When β-bismuth tetratitanate (biaxially strained by +1% in the (001) plane) is calculated with DFT-PBEsol, the ΔE vs. the undeformed cell is 1.997 meV atom⁻¹ and the average in-plane stress (σ_xx + σ_yy)/2 (tensile > 0) is 2.627 GPa.